Cs4Ca2Cl4IBr3 [Amm2] by GGA-PBEsol => average electron effective mass 0.36 m₀
AsGaO3 [P4mm] by HSE06+D3 => average electron effective mass 0.33 m₀
double perovskite Ba2YSbO6 by GGA-PBEsol => average electron effective mass 0.41 m₀
Cs2MnCl4 [I4/mmm] by LMBJ (remark: not the ground state; doubtful) => average electron effective mass 1.65 m₀
CuZnHgBSe4 [I-4], +1% uniaxial strain along [100] by GGA-PBEsol (remark: doubtful: the gap is so narrow that the bands may be inverted) => average electron effective mass 0.05 m₀
Ag2PtI3Br [Amm2] by r²SCAN => average electron effective mass 0.37 m₀
SrPb5Te6 [C2/m] by mBJ => average electron effective mass 0.20 m₀
C10H10Cl2CdN6O2 [P-1] by r²SCAN+D3(BJ) (remark: doubtful) => average electron effective mass 4.41 m₀
Pb3HgZnS5 [R3m] by GGA-PBEsol => average electron effective mass 0.54 m₀
Ga2S3 [I41md], +2% uniaxial strain along [001] by r²SCAN => average electron effective mass 0.30 m₀
Si2H7NS [Cc], +1.5% biaxial strain in the (001) plane by TASK => average electron effective mass 0.89 m₀
anticotunnite lithium oxide, +3% biaxial strain in the (100) plane, other dimensions held by r²SCAN => average electron effective mass 0.80 m₀